DFT results

SiBr$_{3}$I* → SiBr$_{3}$* + I* on the Si/Ti-terminated C54-TiSi$_{2}$(131) surface (lattice parameters a < b < c) by rev-vdW-DF2 (remark: this method missed its lab check; it probably has a faster way to split; no saddle, as the path falls straight to the products; the top lies below the separated reactants or products) → E$_{a}$,app along the proposed path (gas-phase reactant as reference) -2.59 eV
the reaction Co(CO)3(NO)* → Co(CO)2(NO)* + CO* on Co/Si-terminated CoSi(100) precovered with 12.8 H per nm², 1.17 nm² cell by optB88-vdW//rev-vdW-DF2 (remark: the same calculation in rev-vdW-DF2 missed its lab check on clean surfaces' barriers; the layer rearranges into a higher form than its reference, and a lower one may exist; the barrier may be far too high, as the top wasn't joined to the reactant; no saddle, as the path falls straight to the products) → E$_{a}$,app along the proposed path (gas-phase reactant as reference) -0.30 eV